crystal	symmetry	functional	field gradient Vzz (B) [×10²¹ V/m²]	field gradient's asymmetry (B)	quadrupole coupling size (B) [MHz]	highest NQR line (B) [MHz]	field gradient Vzz (N) [×10²¹ V/m²]	field gradient's asymmetry (N)
C$_{3}$H$_{12}$BN	P2$_{1}$/c	r2SCAN+rVV10	1.52	0.22	1.49	0.751	-3.54	0.59